Calculated properties

rhombohedral potassium niobate, uniaxial strain ε = +0.5% along [11-20] by GW (G0W0 from PBE) -> computed band gap Eg 3.73 eV
GaAlN2 (P3m1) by HSE06@PBE -> computed band gap Eg 3.85 eV
VAsO5 (Pmn21), -2.25% biaxial strain in the (001) plane by PBE+D3(BJ) -> computed band gap Eg 1.67 eV
CdInAlO4, two-dimensional crystal by PBE+D3(BJ) -> computed band gap Eg 0.27 eV
TaRuP2 (Pmm2) by DFT-LDA -> computed band gap Eg 0.00 eV
SnGe6Si3 (Cm), uniaxial strain ε = +1.2% along [100] by HSE06@PBE (remark: doubtful: the step to a band edge, which was taken from another method's bands, may not hold here) -> computed band gap Eg 0.62 eV
PbRu2TiO6 (R3) by r2SCAN meta-GGA -> computed band gap Eg 0.00 eV
FeB (Pnma), +2.4% uniaxial strain along [010], other dimensions held by WC -> computed band gap Eg 0.00 eV; vs experiment: unstrained FeB (Pnma): band gap = 0 eV (a metal, no gap)
magnesium metastannate (MgSnO3) (R32), ε = +2.4% along [11-20], all other strain components zero by HSE06@PBE -> computed band gap Eg 3.74 eV; vs experiment: MgSnO3 (phase not stated): optical gap = 3.38 eV (film, direct allowed, spray-deposited from 1:1 Mg:Sn solution, annealed at 500 C, Tauc plot)
In4SeS3 (P1), under biaxial strain of +1.5% in the (001) plane by DFT-LDA -> computed band gap Eg 1.14 eV
Hf3Ta2 (P3m1) by rSCAN -> computed band gap Eg 0.00 eV
Ga2AlP3 (Cmc21), under biaxial strain of +1.6% in the (100) plane by revPBE -> computed band gap Eg 1.54 eV